SrAg6In4 [P3], Tl_{In} center (11-fold site), 1 in every 12 substituted; OFR2; density of states within about 0.4 eV of the Fermi level 0.391 states/eV per atom
Ti5InBi2 [C2/c], Vac_{Bi}× center, periodic cell with 32 atoms; LDA; density of states within about 0.4 eV of the Fermi level 1.147 states/eV per atom
Hf2Zr3C2N3 [Cm], N_{i}× center, periodic cell with 30 atoms; r2SCAN; density of states within about 0.4 eV of the Fermi level 0.242 states/eV per atom
Hf8Al2C3N3 [P-3m1], neutral Hf vacancy (next to 3 C), 48-atom cell; r²SCAN+D3(BJ)-ATM; density of states within about 0.4 eV of the Fermi level 0.277 states/eV per atom
W [Im-3m]; HSE06; density of states within about 0.4 eV of the Fermi level 0.330 states/eV per atom
ordered Fe2Ga0.5Al2.5 [P4/mmm]; r2SCAN; density of states within about 0.4 eV of the Fermi level 0.511 states/eV per atom; spin polarisation near the Fermi level -39.68 %; largest spin moment on one atom 2.025 μB
Sc2SbO2 [I4/mmm], Bi_{Sb} center, 1 in every 5 substituted; r2SCAN; density of states within about 0.4 eV of the Fermi level 0.122 states/eV per atom
Zr [Fm-3m]; r2SCAN; density of states within about 0.4 eV of the Fermi level 1.400 states/eV per atom
Pd5InSe [P4/mmm]; optB86b-vdW; density of states within about 0.4 eV of the Fermi level 0.434 states/eV per atom
SrCu2Si2 [I4/mmm], Pt substituting for Cu, 1 in 10; mBEEF; density of states within about 0.4 eV of the Fermi level 0.340 states/eV per atom
Ba2CoAgN [P4/mmm], neutral Co vacancy, 30-atom cell; r2SCAN (remark: doubtful); density of states within about 0.4 eV of the Fermi level 0.413 states/eV per atom; spin polarisation near the Fermi level -1.77 %; net spin moment of the cell 2.21 μB; largest spin moment on one atom 1.381 μB
Y3GeTe2 [C2/m], P_{Te} center (site 1 of 3), 1 in every 12 substituted; HSE06; density of states within about 0.4 eV of the Fermi level 0.255 states/eV per atom